{"formula": "rutile titanium dioxide", "case": "substitutional Mg impurity at the Ti site, net spin 0 μB at charge 0 and 1 μB at charge -1, in a metastable form at charge -1", "xc": "HSE06 hybrid DFT", "remark": "the same atoms are lower as another defect; one charge is never the lowest (negative U); depends on the cell's size; the host also self-traps holes; such energies were too low in their lab check", "vertical emission energy if radiative (hole capture at charge -1) [eV]": 2.05}
{"formula": "baddeleyite-type hafnium oxide", "case": "Sn-C pair (Sn_{Hf}–C_{O}), on the O site with 3 Hf neighbours at a mean 2.08 Å, net spin 2 μB at charge 0 and 1 μB at charge -1, in a metastable form at charge -1", "xc": "HISS", "remark": "one charge is never the lowest (negative U); the spin is unsure; the host also self-traps holes; such values missed their lab check", "vertical emission energy if radiative (hole capture at charge -1) [eV]": 2.73, "vertical photoionization energy (hole release from charge 0) [eV]": 4.99}
{"formula": "ordered Hf0.5Zr0.5O2", "sg": "Pc", "case": "substitutional C impurity at the O site, on the O site with 2 Hf + 2 Zr neighbours at a mean 2.19 Å, net spin 0 μB at charge +2 and 1 μB at charge +1, in a metastable form at charge +2", "xc": "DD-r²SCAN", "remark": "one charge is never the lowest (negative U); the host also self-traps holes; such values missed their lab check", "vertical emission energy if radiative (hole capture at charge +1) [eV]": 1.64, "vertical photoionization energy (hole release from charge +2) [eV]": 4.45}